{"formula": "MgLaNi2Sn2", "sg": "P-3m1", "xc": "HSE", "theoretical band gap [eV]": 0.0}
{"formula": "monoclinic HfZrTiS3Se3", "sg": "No. 8", "xc": "DFT-LDA", "remark": "doubtful: the gap is so narrow that the bands may be crossed or inverted", "theoretical band gap [eV]": 0.1}
{"formula": "MgHg2Zn2S5", "sg": "C2221", "xc": "HSE", "theoretical smallest direct gap [eV]": 1.766}
{"formula": "hexagonal PuIr3B2", "sg": "No. 191", "case": "(0001) biaxial strain, ε_∥ = +2.4%, ε_⊥ = 0", "xc": "r²SCAN", "remark": "doubtful", "lowest optical phonon at the zone centre (negative if imaginary) [cm⁻¹]": 73.86}
{"formula": "orthorhombic Co2Au5Si", "sg": "No. 55", "xc": "HSE", "net magnetic moment [μB per atom]": 0.4}
{"formula": "trigonal Au7Ni2", "sg": "No. 162", "xc": "OFR2", "density of states within about 0.2 eV of the Fermi level [states/eV per atom]": 0.627}
{"formula": "orthorhombic Ti5Si", "sg": "No. 65", "xc": "RPA@r2SCAN", "formation energy [eV per atom]": -0.2}
{"formula": "tetragonal Mg4LaAl3", "sg": "No. 123", "case": "under biaxial strain of -1% in the (100) plane", "xc": "GGA-PBEsol", "volume [Å³ per atom]": 23}
{"formula": "monoclinic LaAuAl", "sg": "No. 12", "xc": "r²SCAN", "mean distance from the Au site to its 7 nearest neighbours [Å]": 2.954}
{"formula": "orthorhombic MgCd2SeTe2", "sg": "No. 71", "xc": "r²SCAN", "volume [Å³ per atom]": 26}
{"formula": "MnPtAl", "sg": "P63/mmc", "xc": "DFT-LDA", "theoretical band gap [eV]": 0.0}
{"formula": "Ga5AlB2N8", "sg": "P3m1", "case": "at 12 GPa", "xc": "GGA-PBEsol", "mean electron effective mass [electron masses]": 0.35}